Simulation summary

amorphous InGaZnO4 quenched at 3 K/ps, O atom (bonded to 1 Ga and 3 Zn; 3.30 Å from the defect) at an O vacancy (charge 0; the missing O was bonded to 2 Ga and 1 Zn; nearest metals Ga at 1.4 Å, Zn at 1.4 Å, Ga at 2.1 Å, Zn at 3.5 Å and Zn at 3.6 Å) | r2SCAN (remark: not checked against measurements; a learned potential made the glass; with the core hole its sign may differ) | initial-state oxygen 1s core-electron binding energy minus its mean value in the film without defects: 0.09 eV | initial-state O 1s core-level shift (CLS) from the same atom's binding energy in the pristine structure: -0.25 eV